First-principles data

r2SCAN run on Al vacancy near the interface of SiO2 on polar Al0.25Ga0.75N surfaces, site 5.9 Å inside Al0.25Ga0.75N from interface 1, where the metal face (0001) of Al0.25Ga0.75N meets SiO2, with 4 N nearest neighbours (remark: one site in one model; shallow levels aren't counted; the defect moves or rebonds away from this site; a broken-symmetry spin state) finished: stable charge state at the VBM of Al0.25Ga0.75N = 3 e, stable charge state at the CBM of Al0.25Ga0.75N = -3 e